{"compound": "tetragonal Y₃Rh₂Ag", "space_group": "P4/mmm", "system": "+0.75% (001) biaxial strain", "method": "HSE06", "remark": "without LO-TO splitting", "top zone-centre optical mode [cm^-1]": 195}